At the PET-OMat-S (machine-learned potential) level, the neutral V_B defect in monoclinic Al3BP4 [Cm] (32-atom host supercell, chemical potentials taken from the elemental phases) (remark: doubtful: the cell, or its vacuum, may be too small for this result) shows a formation energy of 1.3 eV. According to PET-OMat-S (machine-learned potential), a neutral H interstitial in willemite-II Si3N4 [I-43d] (28-atom cell, N-rich) has a formation energy of 1.0 eV. At the rSCAN level, the neutral V_Au defect in cubic AuLi3 [Fm-3m] (Au-rich limit, 32-atom supercell) (remark: doubtful: it includes the strain energy of another functional's geometry) shows a formation energy of 1.9 eV. At the PBEsol level, the neutral C_i defect in rhombohedral TaTiCN [R3m] (28-atom host supercell, chemical potentials taken from the elemental phases) shows a formation energy of 4.9 eV. At the PBE+D3(BJ) level, the neutral In_Se defect (site 3 of 3) in trigonal GaIn3Se3S [P3m1] (32-atom host supercell, chemical potentials taken from the elemental phases) (remark: doubtful) shows a formation energy of 2.6 eV. At the PET-OMat-S (machine-learned potential) level, the neutral V_W defect (site 1 of 4) in trigonal MoW2N3 [P3m1] (48-atom host supercell, chemical potentials taken from the elemental phases) shows a formation energy of 1.7 eV. According to PET-OMat-S+D3(BJ) (machine-learned potential), the neutral V_P defect in cubic gallium phosphide (P-rich limit, 32-atom supercell) has a formation energy of 3.3 eV. At the SevenNet-l3i5 (machine-learned potential) level, the neutral V_P defect in trigonal MoP (molybdenum phosphide) [P3m1] (P-rich limit, 36-atom supercell) shows a formation energy of 2.3 eV. At the PBE level, a neutral O interstitial in Al4Hf2C5 [R-3m] (33-atom cell, from the pure elements) shows a formation energy of -0.7 eV. At the PBE level, the neutral N_i defect in hcp aluminum [P63/mmc] (36-atom host supercell, chemical potentials taken from the elemental phases) (remark: doubtful: it includes the strain energy of another functional's geometry) shows a formation energy of -1.1 eV. According to LDA, the neutral Al_As defect in orthorhombic ordered AlP0.75As0.25 [Amm2] (32-atom host supercell, chemical potentials taken from the elemental phases) (remark: doubtful: it includes the strain energy of another functional's geometry) has a formation energy of 3.9 eV. At the PW91 level, the neutral V_Bi defect in rock-salt yttrium bismuthide [Fm-3m] (Y-rich limit, 32-atom supercell) (remark: doubtful: it includes the strain energy of another functional's geometry) shows a formation energy of 0.9 eV. According to PBE+D3(BJ), the neutral V_Ga defect (site 1 of 4) in orthorhombic ordered GaSe0.75S0.25 [Imm2] (32-atom host supercell, chemical potentials taken from the elemental phases) has a formation energy of 2.3 eV. According to r2SCAN, the neutral Sb_Al defect (next to 4 Sb) in orthorhombic AlGa3Sb2As2 [Pmm2] (32-atom host supercell, chemical potentials taken from the elemental phases) (remark: doubtful) has a formation energy of 2.4 eV. According to r2SCAN, the neutral V_Cu defect in tetragonal Cu2ThSi2 [I4/mmm] (25-atom host supercell, chemical potentials taken from the elemental phases) has a formation energy of 1.0 eV. At the LDA level, the neutral Cd_Ga defect in cubic Ga4ZnCdO8 [F-43m] (28-atom host supercell, chemical potentials taken from the elemental phases) (remark: doubtful: it includes the strain energy of another functional's geometry) shows a formation energy of 4.1 eV. According to PET-MAD-S 1.6 (machine-learned potential), a neutral As vacancy (site 3 of 4) in a sheet of As2S3 (20-atom cell, S-rich) has a formation energy of 1.2 eV. At the TPSS level, the neutral V_Al defect in trigonal AlGa2PSb2 [P3m1] (24-atom host supercell, chemical potentials taken from the elemental phases) (remark: doubtful: it includes the strain energy of another functional's geometry) shows a formation energy of 1.8 eV. At the PET-OMat-S (machine-learned potential) level, the neutral W_Se defect in a sheet of WSe2 (tungsten diselenide) (Se-rich limit, 36-atom supercell) shows a formation energy of 7.2 eV. According to LDA, the neutral V_Se defect (next to 1 Ga and 2 In) in a sheet of ordered In0.5Ga0.5Se (48-atom host supercell, chemical potentials taken from the elemental phases) (remark: doubtful: it includes the strain energy of another functional's geometry) has a formation energy of 1.8 eV. According to PET-OMAD-S (machine-learned potential), the neutral Mo_W defect in trigonal MoW2 [P-3m1] (Mo-rich limit, 27-atom supercell) has a formation energy of 0.0 eV. At the LAK level, a neutral O interstitial in MgCdS2 [R-3m] (28-atom cell, from the pure elements) (remark: doubtful: it includes the strain energy of another functional's geometry) shows a formation energy of -0.8 eV. At the PET-OMAD-S+D3(BJ) (machine-learned potential) level, the neutral V_Te defect (site 3 of 4) in trigonal Zn3STe2 [P3m1] (36-atom host supercell, chemical potentials taken from the elemental phases) shows a formation energy of 2.7 eV. At the PBE level, the neutral V_Sc defect (site 1 of 2) in trigonal In3Sc2YN6 [P3m1] (36-atom host supercell, chemical potentials taken from the elemental phases) (remark: doubtful: it includes the strain energy of another functional's geometry) shows a formation energy of 9.3 eV.